DFT results

* CH3CH2O on Rh(111) at an initial Cp coverage of 1.9 nm⁻², slab area 1.57 × 10⁻¹⁴ cm² per cell: RPBE//rev-vdW-DF2 (remark: the same calculation in rev-vdW-DF2 missed its lab check on clean surfaces) formation energy E_f with respect to gaseous CH4, H2O and H2 2.60 eV
* a-InGaO (In:Ga = 1:2), O atom (bonded to 2 In and 1 Ga; 3.39 Å from the defect) at interstitial H (charge -1; as a hydroxyl; nearest metals Ga at 2.4 Å, Ga at 2.5 Å, Ga at 2.6 Å, Ga at 2.6 Å and In at 2.8 Å): r²SCAN (remark: not checked against measurements; a learned potential made the glass; metals trap two of the electrons, and in HSE06 such forms are almost never as stable as charge +1; includes a lasting rearrangement of the glass; without the cell's charged background, about 0.2 eV higher per unit of positive charge; with the core hole its sign may differ) initial-state O 1s core-level shift (CLS) from the mean O binding energy in the defect-free film -0.56 eV, initial-state contribution to the O 1s binding energy shift, referenced to the same atom with no defect present -0.10 eV
* beta-gallium oxide, Ca(Ga)–Si(Ga) pair, charge +1, spin 1/2, on the Ga site with 4 O at a mean 1.84 Å and the Ga site with 6 O at a mean 2.00 Å, about C1 symmetry, nucleus: Ca with 6 O at 2.18 to 2.32 Å, part of the defect, 2.32 Å from the atom with the most spin: PBEsol on HSE06 geometries (remark: the isotropic part lacks core polarization) ⁴³Ca Fermi-contact hyperfine constant 1.71 MHz, anisotropic ⁴³Ca hyperfine constant b (A∥ = a + 2b) -0.09 MHz
* zinc-blende gallium arsenide (F-43m, No. 216), Zn(Ga)–V(Ga) pair, total spin moment of 1 μB in the -1 charge state and 0 μB in the -2 charge state: r²SCAN (remark: the same atoms are lower as another defect; the spin is unsure; the pair isn't bound at some charges) mass-weighted atomic displacement between the relaxed -1 and -2 charge states 8.55 amu^½ Å, maximum atomic displacement between charge states -1 and -2 0.75 angstrom